DFT results

* amorphous InGaZnO4, O atom (bonded to 1 In and 2 Zn at 1.90 to 2.05 Å), defect-free, quenched sample 3: r2SCAN with semicore states (remark: such values missed their lab check; a learned potential made the glass) quadrupole coupling C_Q of ¹⁷O 5.05 MHz